First-principles data

We ran HSEsol on the neutral V$_{\mathrm{Y}}$ defect (3-fold site) in Y$_5$Ni$_2$As (Fmmm, orthorhombic) (supercell size: 32 atoms) and found that its electronic density of states near the Fermi level (within about 0.4 eV) is 0.622 states/eV per atom.
We ran r²SCAN+rVV10 on the neutral Ru$_{\mathrm{Nb}}$ defect in NbRuFePt (Pmmm, orthorhombic) (32-atom host supercell, chemical potentials taken from the elemental phases) (remark: doubtful: it includes the strain energy of another functional's geometry) and found that its E$_f$ is 2.2 eV.
We ran GGA-PBEsol on the (11-20) surface of Y3C2 (R-3m) (7.2 Å film) and found that its electronic density of states near the Fermi level (within about 0.2 eV) is 0.408 states/eV per atom.
When a ZrIrPdAl(110) slab (F$\bar{4}$3m, cubic) (9.0 Å thick film) is calculated with HLE17, the electronic density of states near the Fermi level (within about 0.2 eV) is 0.659 states/eV per atom.
When Au$_7$Ag$_3$ (C2/m, monoclinic) is calculated with PET-MAD-S 1.6 (machine-learned potential), the ΔH$_f$ is 0.0 eV atom⁻¹.
When Cd$_3$HgZn$_6$S$_{10}$ (Pm, monoclinic) is calculated with GGA-PBEsol, the mean interatomic distance between mercury and its 4 nearest neighbouring atoms is 2.508 Å and the mean interatomic distance between cadmium and its 4 nearest neighbouring atoms is 2.487 Å.
When the P$_{\mathrm{Te}}$ defect in WSTe (P$\bar{6}$m2, hexagonal) (1 of 8 replaced) is calculated with rVV10, the substitutional energy is -0.1 eV.
When Zn substituting for Cu in Cu2Cr3SbS8 (R-3m) (1 in 4) is calculated with GGA-PBEsol, the cell parameter a is 6.948 Å, the cell parameter along the c axis is 17.60 Å, the average distance from the dopant site to its 4 nearest neighbors is 2.321 Å and the per-atom volume change ΔV/V$_0$ is 1.449 %.
When Ta substituting for Ni in Ni2In3 (P-3m1) (1 in 12) is calculated with r²SCAN, the cell parameter a is 4.436 Å, the cell parameter along the c axis is 5.329 Å, the average distance from the dopant site to its 11 nearest neighbors is 2.814 Å and the per-atom volume change ΔV/V$_0$ is 3.227 %.
When the Re$_{\mathrm{Mo}}$ defect in TiMo$_2$AlC$_2$ MAX phase (1 of 16 replaced) is calculated with DFT-LDA, the electronic density of states near the Fermi level (within about 0.4 eV) is 0.447 states/eV per atom.
We ran optB88-vdW on the neutral Si$_{\mathrm{Ir}}$ defect in SrIrSi (P4/nmm, tetragonal) (24-atom host supercell, chemical potentials taken from the elemental phases) and found that its E$_f$ is 2.5 eV.
When ZnIn$_6$P$_5$As$_2$ (C2, monoclinic) (middle dopant pair) is calculated with r²SCAN, the cell parameter a is 5.903 Å, the b-axis length is 41.31 Å, the cell parameter along the c axis is 5.871 Å and the shortest Zn–Zn distance is 5.570 Å.
We ran HSE on Hf substituting for Sc (site 2 of 3) in Sc5SeS5 (P-1) (1 in 15) and found that its substitutional energy is 1.5 eV.
When Bi$_3$Se$_3$O (P6$_3$/m, hexagonal) is calculated with GGA-PBEsol (remark: doubtful), the electronic density of states near the Fermi level (within about 0.4 eV) is 0.319 states/eV per atom.
When a Hf$_2$TiC$_2$(001) slab (C2/m, monoclinic) (11.7 Å thick film) is calculated with GGA-PBEsol, the electronic density of states near the Fermi level (within about 0.2 eV) is 0.491 states/eV per atom.
We ran DFT-LDA on the neutral Se$_{\mathrm{Ge}}$ defect in Y$_6$Ge$_2$As$_3$Se (P$\bar{1}$, triclinic) (supercell size: 36 atoms) and found that its electronic density of states near the Fermi level (within about 0.4 eV) is 0.289 states/eV per atom.
When Ni$_8$Pd$_2$AlGa$_5$ (I4/mmm, tetragonal) is calculated with PET-OMat-S (machine-learned potential), the isotropic shear modulus μ (Hill approximation) is 59.92 GPa, the isotropic Young's modulus in the Voigt–Reuss–Hill (VRH) scheme is 159.9 GPa, the max. Γ phonon freq. (computed cell) is 348.9 cm^-1, the ΔE$_{mix}$ vs. P4/mmm Ni$_4$PdAl$_3$ and P4/mmm Ni$_4$PdGa$_3$ is -2.623 meV/atom, the ν$_H$ is 0.335 and the polycrystalline longitudinal sound velocity is 5.228 km s⁻¹.
We ran GGA-PBEsol on the neutral Ru$_{\mathrm{Co}}$ defect in MgRuCoSi (F$\bar{4}$3m, cubic) (supercell size: 32 atoms) and found that its electronic density of states near the Fermi level (within about 0.4 eV) is 0.692 states/eV per atom.
We ran GGA-PBEsol on a CaCo$_2$P$_2$(100) slab (P4/nmm, tetragonal) (11.5 Å thick film) and found that its work function is 3.9 eV.
We ran HSE on a NbRu$_2$NiAl$_2$(010) slab (Amm2, orthorhombic) (4.2 Å thick film) and found that its electronic density of states near the Fermi level (within about 0.2 eV) is 0.515 states/eV per atom.
When the Rb$_{\mathrm{Cs}}$ defect in Cs$_2$VCl$_4$Br$_2$ (I4/mmm, tetragonal) (1 of 8 replaced) is calculated with MACE-MPA-0 (machine-learned potential), the substitutional energy is 0.2 eV.
When an Ir$_3$Pt(110) slab (P4/mmm, tetragonal) (9.6 Å thick film) is calculated with DFT-LDA, the work function is 5.9 eV.
We ran r²SCAN+D3(BJ) on the I$_{\mathrm{Br}}$ defect in ytterbium oxybromide (YbOBr) (P4/nmm, tetragonal) (1 of 8 replaced) and found that its cell parameter a is 3.747 Å, its average distance from the dopant site to its 17 nearest neighbors is 3.641 Å and its per-atom volume change ΔV/V$_0$ is 2.941 %.
When the Au$_{\mathrm{Al}}$ defect (site 2 of 2) in D022 vanadium trialuminide (1 of 27 replaced) is calculated with HSE, the electronic density of states near the Fermi level (within about 0.4 eV) is 0.287 states/eV per atom.